CaF2-type PtGa2, (110) in-plane biaxial strain of -1% by PBE => DOS near E_F (about ±0.2 eV) 0.418 states/eV per atom, avg. Fermi velocity v_F 9.759 10⁵ m/s, average in-plane normal stress (+ tensile, − compressive) -1.820 GPa
CuRu3 in P-6m2, on the lattice of MoRu3 by LDA => DOS near E_F (about ±0.2 eV) 0.727 states/eV per atom, avg. Fermi velocity v_F 5.144 10⁵ m/s